Simulation summary

| Formula | Space group | Case | Functional | Result |
|---|---|---|---|---|
| (112̄0)-oriented trigonal PbGe₃ surface | P3m1, #156 | 6.3 Å thick film | PBEsol | work function 4.8 eV |
| orthorhombic ordered CaSn₀.₅Ge₀.₅ | Amm2, #38 | tin-site indium, with 25% indium | r2SCAN+D3(BJ) | density of states within about 0.4 eV of the Fermi level 0.332 states/eV per atom |
| (001)-oriented orthorhombic KNaTe surface | Pnma, #62 | 18.8 Å thick film | PBEsol | electron affinity 1.8 eV |
| RuNiSi2 | P21 | (001) surface, 13.7 Å film | PBEsol | work function 4.4 eV |